Calculated properties

monoclinic K$_2$SnS$_4$ [C2/m, no. 12] by r²SCAN+rVV10 -> b-axis hole mass m$_h$,b 0.34 mₑ, hole effective mass at 14° from the a axis 8.4 mₑ, m$_h$* (14° from c*) 11 mₑ
CsK2AlO3 [C2/m] by r2SCAN -> effective mass of holes in a direction inclined at 8° to [101] 4.2 mₑ, b-axis hole mass m$_h$,b 4.2 mₑ, effective mass of holes in a direction inclined at 7° to [10−1] 10 mₑ